Calculated properties

## AgZrO(AsO₄) [C2/c, No. 15]
r²SCAN results
remark: has imaginary modes
maximum polar LO phonon wavenumber: 899 cm⁻¹

## Lu3Al5O12 [Ia-3d]
r²SCAN results
maximum polar LO phonon wavenumber: 869 cm⁻¹

## AcOCl [P4/nmm]
r²SCAN results
maximum polar LO phonon wavenumber: 512 cm⁻¹

## ErZnAsO [P4/nmm]
r²SCAN results
maximum polar LO phonon wavenumber: 555 cm⁻¹

## Ca₁₁(CN₂)₂N₆ [P4₂/mnm, No. 136]
r²SCAN results
maximum polar LO phonon wavenumber: 2085 cm⁻¹

## Al₃O₃N [Pnma, No. 62]
r²SCAN results
maximum polar LO phonon wavenumber: 994 cm⁻¹

## Na₂HPO₄ [P2₁/c, No. 14]
r²SCAN results
maximum polar LO phonon wavenumber: 2772 cm⁻¹

## α-PtO₂ [P3̄m1, No. 164]
r²SCAN and r²SCAN+rVV10 results
maximum polar LO phonon wavenumber: 651 cm⁻¹